First-principles data

1. Hf3 Mn2 Pd1 in P4/mmm: r2SCAN+rVV10 (remark: doubtful: it includes the strain energy of another functional's geometry) ΔH_f -0.30 eV per atom
2. La1 Mg2 Pt1 in Cmcm: r²SCAN ΔH_f -0.75 eV per atom
3. Ca1 Rb2 Se4 Zn2 in C2/m: GGA-PBEsol ΔH_f -1.18 eV per atom
4. Nb2TaMo3W3 in Cm: PET-OMat-S (machine-learned potential) ΔH_f -0.08 eV per atom
5. C2 Hf1 Ta3 in C2/m: r²SCAN ΔH_f -0.72 eV per atom
6. Ga2 Pt4 Sr1 in P4₂/mnm: HSE (remark: doubtful: it includes the strain energy of another functional's geometry) ΔH_f -0.86 eV per atom
7. Co2 Sb3 in R3̄c: HSE (remark: doubtful: it includes the strain energy of another functional's geometry) ΔH_f 0.03 eV per atom
8. Pb4 S1 Se4 Sn1 in R3m: rev-vdW-DF2 (remark: doubtful: it includes the strain energy of another functional's geometry) ΔH_f -0.58 eV per atom
9. H4 K2 Mg1 in I4/mmm: SevenNet-l3i5 (machine-learned potential) ΔH_f -0.25 eV per atom
10. Cs4Pd2TeSe3 in Pm: GGA-PBEsol ΔH_f -0.87 eV per atom
11. Ir2S3 in Pbcn: PET-OMAD-S (machine-learned potential) ΔH_f -0.48 eV per atom [measured: formation enthalpy -244.5 kJ/mol (298 K)]
12. As2 Ga5 N3 in C2: PET-OMat-S+D3(BJ) (machine-learned potential) ΔH_f -0.29 eV per atom